Calculated properties

At the r2SCAN meta-GGA level, the 99Ru Mössbauer spectrum of La3RuZn (P-1) shows an isomer shift (IS) at the Ru site relative to Ru metal of 0.22 mm/s, a quadrupole coupling eQV_zz at the Ru site of -0.88 mm/s, a main component V_zz of the EFG tensor at Ru of -11.4 ×10²¹ V/m² and a Ru quadrupolar asymmetry parameter η_Q of 0.64.
At the r2SCAN+rVV10 level, C3N3Cl3 (C2/c, No. 15) shows a nearest-neighbour C–N distance of 1.33 Å and a nearest-neighbour C–Cl distance of 1.71 Å.